Simulation summary

Q: What does r2SCAN+rVV10 on r2SCAN geometries give for cleavage through a sheet of Sb on Rh sites in the (111) plane of Rh (Fm-3m) (4.0 Sb per nm² or 1 per 4 primitive cells of the plane, neutral cell, cut between atomic planes 2.19 Å apart) (remark: the same calculation in r2SCAN missed its lab check)?
A: The relaxed ΔW_sep per Sb atom (bulk-to-surface E_seg, negative if embrittling) is -1.58 eV and the change in relaxed work of separation ΔW_sep/W_sep,0 relative to the pure crystal is -19.0 %.

Q: What does HSE06 on r2SCAN geometries give for cleavage through a sheet of Sb on Si sites in the (100) plane of Si (Fd-3m) (1.69 Sb per nm² or 1 per 4 primitive cells of the plane, neutral cell, cut between atomic planes 1.36 Å apart) (remark: not checked against measurements)?
A: The relaxed ΔW_sep per Sb atom (bulk-to-surface E_seg, negative if embrittling) is -2.10 eV, the change in relaxed work of separation ΔW_sep/W_sep,0 relative to the pure crystal is -19.8 % and the Griffith work of fracture after relaxation (both fracture surfaces together) is 2.30 J m⁻².